At the PET-OMat-S (machine-learned potential) level, ScCuPb (P63mc) shows a lowest zone-center optical phonon frequency (negative if imaginary) of 71.37 1/cm. At the hybrid DFT (HSE06) level, NbNiMo4 (Cmmm) shows a lowest zone-center optical phonon frequency (negative if imaginary) of 115.3 1/cm.